Simulation summary

formula	method	result
Sn substituting for Ge in plane 1 at the interface of amorphous Ti0.33(Si,Ge)0.67 on Si0.5Ge0.5 (site 3, with 1 Ti, 2 Ge and 1 Si neighbors, sample 2)	HSE06 (VASP, unrelaxed)	E_seg (bulk → site) -0.53 eV; ΔΦBn -0.002 eV
Cu Σ3(112) grain boundary with S substituted at the loose site	r²SCAN (CP2K, on a learned potential's structure, mesh ang: 28, transmission mesh ang: 130)	resistance-area product 0.912 fΩ m²
oxygen on -1%-strained Ni_ML/Cu(111)	the mean of r²SCAN and BEEF-vdW	O adsorption energy at 1/4 ML coverage -2.58 eV; change in surface work function upon adsorption of 1/4 ML 0.74 eV; ΔE_swap of the top two layers with O adsorbed 0.34 eV/atom
pathway for CCl2 insertion into the H3Si-SiH3 bond	CCSD(T) at the basis limit	activation barrier for insertion 13.90 kJ mol⁻¹; energy of reaction -309.51 kJ mol⁻¹; triplet energy of the inserting species relative to its singlet 90.67 kJ mol⁻¹